{"formula": "interstitial F at the metastable form of the coincidence interface of C54 TiSi2(001) with N-terminated TiN(111)", "case": "one solute atom per 1.38 nm², matched at 7:19 surface cells, rotated by 4.2°, TiN strained by -3.1% and -3.6%, with a the shortest axis and c the longest", "xc": "r²SCAN", "remark": "not checked against measurements; an idealized interface, with no sites tried inside the TiN; the clean interface may be only metastable", "lowest segregation energy relative to an interstitial site in bulk TiSi2 (negative = favored) [eV]": -3.04}